DFT results

At the Stillinger-Weber (force field) level, ordered CdS₀.₅Se₀.₂₅Te₀.₂₅ (P3m1) (-3% uniaxial strain along [0001]) (remark: without LO-TO splitting) shows a maximum zone-center phonon frequency (no LO-TO splitting) of 364 cm^-1.
According to r²SCAN, cubic Laves phase ZrCo₂ (+0.5% biaxial strain in the (001) plane) (remark: without LO-TO splitting) has a maximum zone-center phonon frequency (no LO-TO splitting) of 300 cm^-1.
According to MACE-MPA-0 (machine-learned potential), C3 Ga2 Nb5 (R3̄m) (remark: without LO-TO splitting) has a maximum zone-center phonon frequency (no LO-TO splitting) of 563 cm^-1.
According to MACE-MPA-0 (machine-learned potential), As2 Cs5 Cu1 (R3̄m) (remark: without LO-TO splitting) has a maximum zone-center phonon frequency (no LO-TO splitting) of 252 cm^-1.
According to GGA-PBEsol, Al5 Cu4 Ir1 (P4/mmm) (remark: without LO-TO splitting) has a maximum zone-center phonon frequency (no LO-TO splitting) of 384 cm^-1.
According to MACE-MPA-0 (machine-learned potential), ordered GaP₀.₅As₀.₅ (P3m1) (remark: without LO-TO splitting) has a maximum zone-center phonon frequency (no LO-TO splitting) of 355 cm^-1.
At the MACE-MPA-0 (machine-learned potential) level, Al2 Co2 Si1 (P3̄m1) (remark: without LO-TO splitting) shows a maximum zone-center phonon frequency (no LO-TO splitting) of 344 cm^-1.
At the GGA-PBEsol level, C3 In3 Sc1 (P6₃/mmc) (on the lattice of ScGa3C3) (remark: without LO-TO splitting) shows a maximum zone-center phonon frequency (no LO-TO splitting) of 885 cm^-1.
According to rVV10, C6H6N2O4Se (Cc) (remark: without LO-TO splitting) has a maximum zone-center phonon frequency (no LO-TO splitting) of 3243 cm^-1.
At the MACE-MPA-0 (machine-learned potential) level, As1 N3 Zn2 (Cmc2₁) (remark: without LO-TO splitting) shows a maximum zone-center phonon frequency (no LO-TO splitting) of 732 cm^-1.
According to GGA-PBEsol, TaPt3 (Pm-3m) (remark: without LO-TO splitting) has a maximum zone-center phonon frequency (no LO-TO splitting) of 162 cm^-1.
At the PET-OMat-S (machine-learned potential) level, VB4 (Immm) (remark: without LO-TO splitting) shows a maximum zone-center phonon frequency (no LO-TO splitting) of 871 cm^-1.
At the SevenNet-l3i5 (machine-learned potential) level, ordered Cs₀.₂₅Rb₀.₂₅K₀.₅CaAs (I4mm) (remark: without LO-TO splitting) shows a maximum zone-center phonon frequency (no LO-TO splitting) of 232 cm^-1.
According to MACE-MPA-0 (machine-learned potential), Cr1 Hf4 N4 (I4/m) (remark: without LO-TO splitting) has a maximum zone-center phonon frequency (no LO-TO splitting) of 518 cm^-1.
According to SevenNet-0 (machine-learned potential), Co4 Nb1 Sc3 (P4/mmm) (remark: without LO-TO splitting) has a maximum zone-center phonon frequency (no LO-TO splitting) of 229 cm^-1.
At the GGA-PBEsol level, Ag2UO4 (I4/mmm) (remark: without LO-TO splitting) shows a maximum zone-center phonon frequency (no LO-TO splitting) of 717 cm^-1.